Compound	System	Theory	Remark	Log10 of the reaction probability per collision from the gas (300 °C, if the layer doesn't block it)
MoF6* dissociation to MoF5* + F* on the (110) face of Si-terminated Mo3Si carrying 3.0 N(CH3)2 per nm²	supercell area of 1.35 nm²	harmonic transition-state theory on r2SCAN+rVV10//rev-vdW-DF2	the same calculation in rev-vdW-DF2 missed its lab check on clean surfaces' barriers; the layer rearranges into a higher form than its reference, and a lower one may exist; any barrier to entering the layer is left out; may be too fast, as any rise to the separated fragments isn't counted	0.0
the reaction HCHO* → CH2* + O* on Ir(111) precovered with 1.9 hfac per nm²	1.61 nm² cell, hfac: hexafluoroacetylacetonate	harmonic transition-state theory on RPBE//rev-vdW-DF2	any barrier to entering the layer is left out	-16.4
scission of surface-bound HCOOH into surface-bound HCO and OH on Mo(321) predosed with F to 10.8 atoms/nm²	supercell area of 1.11 nm²	harmonic transition-state theory on RPBE//rev-vdW-DF2	any barrier to entering the layer is left out	-16.3
surface reaction RhCl(PF3)2(ads) → RhCl(PF3)(ads) + PF3(ads) on CH3-covered Rh(211) (7.9 CH3 per nm²)	supercell area of 1.78 nm²	harmonic transition-state theory on RPBE//rev-vdW-DF2	the layer rearranges into a higher form than its reference, and a lower one may exist; the search may have missed a lower arrangement of the layer; only an estimate, as no saddle converged; may be too fast, as any rise to the separated fragments isn't counted	-31.2
the reaction Ru(cymene)(tmm)* → Ru(cyclo[C(CH(CH3)2)CHCHC(CH2)CHCH])(tmm)* + H* on Ru(0001) precovered with 5.0 O per nm²	1.59 nm² cell, cymene: p-cymene, tmm: trimethylenemethane	harmonic transition-state theory on r2SCAN+rVV10//rev-vdW-DF2	the same calculation in rev-vdW-DF2 missed its lab check on clean surfaces' barriers; any barrier to entering the layer is left out; may be too fast, as any rise to the separated fragments isn't counted	0.0
decomposition of adsorbed SiH3Cl to adsorbed SiH2Cl and adsorbed H on silicon-terminated C54 TiSi2(111) with 5.9 preadsorbed iodine atoms per square nanometer	supercell area of 1.36 nm²	harmonic transition-state theory on optB88-vdW//rev-vdW-DF2	the same calculation in rev-vdW-DF2 missed its lab check on clean surfaces' barriers; the layer has a lower arrangement that the search missed; the saddle has no imaginary mode on a rigid slab; the surface itself rearranges; the layer rearranges into a higher form than its reference, and a lower one may exist; any barrier to entering the layer is left out	-6.4
reaction Co(iPr-dad)2* → Co(CH3CH(CH3)NCHCNCH(CH3)CH3)(iPr-dad)* + H* on Co/Si-terminated CoSi(100) precovered with 3.8 I per nm²	1.56 nm² cell, iPr-dad: 1,4-diisopropyl-1,4-diazabutadiene	harmonic transition-state theory on optB88-vdW//rev-vdW-DF2	the same calculation in rev-vdW-DF2 missed its lab check on clean surfaces' barriers; the search may have missed a lower arrangement of the layer; any barrier to entering the layer is left out; may be too fast, as any rise to the separated fragments isn't counted	0.0
reaction Ni(EtCp)2* → Ni(EtCp)* + (EtCp)* on Ni/Si-terminated NiSi(111) precovered with 3.9 I per nm²	supercell area of 1.54 nm²	harmonic transition-state theory on r2SCAN+rVV10//rev-vdW-DF2	the same calculation in rev-vdW-DF2 missed its lab check on clean surfaces' barriers; the barrier may be too high, as the path starts above the reactants' lowest state; any barrier to entering the layer is left out; may be too fast, as any rise to the separated fragments isn't counted	-5.0